Al dopant at the fcc-Cu Σ17[001](410) STGB, solute concentration at the boundary of 1 atom/0.79 nm²
functional: DFT (r2SCAN)
remark: not checked against measurements
E(solute at its as-cleaved free-surface site) − E(solute on a substitutional site in bulk Cu): -0.07 eV